First-principles data

[r²SCAN] orthorhombic EuLiBrCl2 in Pnma (remark: the magnetic order is undecided): largest atomic moment = 6.88 μB, magnetisation = 0.68 T, lead of parallel spins over the best other order = 0.0 meV per magnetic atom